Simulation summary

Q: What does r2SCAN+rVV10 give for Si2TeSe2 (space group Cc)?
A: The K_0 is 11 GPa.

Q: What does r2SCAN+rVV10 give for monoclinic Li-Sr-Zn compound Li2Sr2Zn (space group C2/c)?
A: The K_0 is 18 GPa.

Q: What does r2SCAN+U give for monoclinic sodium chromium tungsten oxide NaCrW2O8 (space group P2/c)?
A: The K_0 is 105 GPa.

Task: estimate the r2SCAN result for monoclinic titanium nitride Ti5N2 (space group C2/c).
Answer: K_0 183 GPa